Calculated properties

## wurtzite GaN, defect pair of a missing Ga atom and Sn replacing Ga, charge +1, spin 3/2, about Cs symmetry, nucleus: Ga with 4 N at 1.93 to 1.95 Å, 1.93 Å from the atom with the most spin, mean of 2 alike, the lower in isotropic coupling's size of 2 such
hybrid DFT (HSE06) results
remark: the ground state is unsure; the isotropic part lacks core polarization
⁶⁹Ga A-tensor eigenvalue of least magnitude: -34.3 MHz
intermediate-magnitude principal value of the ⁶⁹Ga hyperfine tensor: -34.9 MHz
principal value of A(⁶⁹Ga) with the greatest magnitude: -35.4 MHz